Task: estimate the RPBE//rev-vdW-DF2 result for the step from cyclo[CCH2CH2CHCHCH2CH2CH]* and O* (initial state) to cyclo[CCH2CH2CHCCH2CH2CH]* and OH* (final state) on the Ir(111) facet.
Answer: activation energy relative to the separately adsorbed reactants 1.20 eV

Q: What does B3LYP-D4/C-PCM give for the first transition state in the aqueous oxidation of the Si-Ge bond of Si(OSiH3)(GeH3)2-GeH3 (a cluster model of SiGe under its native oxide) by H2O2 (3 further explicit waters, etchant at 1 mol/L, multistep oxidation; at this point: Si-O forms and 2 H transfers)?
A: The Si-Ge bond distance (bond to the leaving group) is 2.405 Å, the modulus of the imaginary frequency ω_i is 451 1/cm, the internuclear distance of the nascent Si–O bond is 1.998 Å and the ∠(incoming group···central atom–leaving group) is 84 °.

Q: What does DFT-HSE06 give for N on O's site in amorphous In-Ga-Zn oxide (In:Ga:Zn = 1:2:1) (at an O site originally bonded to Ga at 1.88 Å, Ga at 1.93 Å, Ga at 1.98 Å) (remark: a learned potential made the glass; not checked against measurements, and a related check on crystals missed; one site in one model; includes a lasting rearrangement of the glass)?
A: The (+1/-1) charge transition level above the VBM is 1.74 eV.

Q: What does scalar-relativistic r²SCAN give for the Hg + Hg system (two neutral atoms in free space) (lowest-energy state found, separate α and β spatial orbitals)?
A: The twice the total spin projection (2S_z) at 1.1 Å is 2, the twice the total spin projection (2S_z) at 1.2 Å is 2, the twice the total spin projection (2S_z) at 1.3 Å is 2, the twice the total spin projection (2S_z) at 1.4 Å is 2, the twice the total spin projection (2S_z) at 1.5 Å is 2 and the twice the total spin projection (2S_z) at 1.6 Å is 0.00.

Q: What does transition-state theory on HSE06-D3(BJ)//r²SCAN+rVV10 give for tricarbonyl(2,3-dimethylbutadiene)ruthenium adsorbed on a full inhibitor layer of acetylacetone (enol) (bound by Hacac + NH2* → C5H7O2* + NH3; 3.4 per nm²) on a-Si3N4 with an areal density of 4.3 per nm² for NH2 and 4.3 per nm² for NH (cell footprint 1.16 nm², gas pressure set to 10 Pa) (remark: not checked against measurements; one patch of a glass that a learned potential made; the slab has a lower form; with estimated vibrations)?
A: The log10 of the equilibrium fractional coverage of the molecular (non-dissociated) precursor state at 250 °C, ignoring its reactions is -9.5.

Q: What does rev-vdW-DF2 give for HBr on Br-precovered Mo(110) (6.2 Br/nm²) (surface cell area 1.12 nm²) (remark: this method missed its lab check on clean surfaces)?
A: The energy of adsorption (negative = exothermic) is -0.46 eV and the shift in adsorption energy vs. the clean surface (positive if weaker) is 0.06 eV.

Q: What does HSE06 on r²SCAN geometries give for a metal with a share of the trapped electrons at interstitial H (charge -1; with two electrons trapped on metals) in amorphous InGaZnO4 of low density (4.75 g/cm³) (remark: such values missed their lab check, which had only other elements; a learned potential made the glass; some sites may ionize in a larger cell; some sites include a lasting rearrangement of the glass; most sites are probably less stable than at charge +1)?
A: The absolute value of C_Q(¹¹⁵In), averaged over the 6 sites with 4-fold oxygen coordination is 300 MHz and the absolute value of C_Q(¹¹⁵In), averaged over the 3 sites with 5-fold oxygen coordination is 253 MHz.

Task: estimate the r²SCAN+rVV10//rev-vdW-DF2 result for the reaction (EtCp)* → cyclo[C(CHCH3)CHCHCHCH]* + H* on Rh(111) (remark: the same calculation in rev-vdW-DF2 missed its lab check; the slab's lower magnetic state isn't used).
Answer: forward barrier E_a,fwd, referenced to the adsorbed reactant 0.31 eV